At the vdW-DF-C09 level, an antimony-on-selenium substitution (site 2 of 3) in W2Mo2S5Se3 in P3m1 (x_Sb = 11.1%) shows a calculated widest gap near the Fermi level of 0.551 eV and a calculated gap between filled and empty levels of 0.000 eV.

According to PBE0@PBE, Mg2SnSiN4 in I-4 has a calculated widest gap near the Fermi level of 3.888 eV and a calculated gap between filled and empty levels of 3.888 eV.

At the PBE level, neutral antisite arsenic on the selenium sublattice (next to 1 Sb) in a sheet of As2Sb2Se3Te3 (relative to the pure elements, supercell of 30 atoms) shows a formation energy of 1.13 eV.

According to PBE, the (010) surface of GaAl2P2As in Imm2 (11.8 Å film) has a calculated smallest direct gap of 1.695 eV.

According to PBE, the (11-20) facet of B2PSb in P3m1 (5.2 Å slab) has a calculated band gap of 0.00 eV.

According to revPBE, the (100) facet of PdAu in P4/nmm (8.6 Å slab) has a density of states within about 0.2 eV of the Fermi level of 0.988 states/eV per atom.

According to PET-OMat-S (machine-learned potential), PdPt3GeSi3 in Pm has a formation energy of -0.59 eV per atom.

At the PBEsol level, the (001) facet of WMo2Si6 in Immm (14.4 Å slab) shows a mean distance to the nearest neighbour of 2.564 Å, a distance between the film's outermost nuclei of 12.69 Å and a shortest distance between two atoms of 2.505 Å.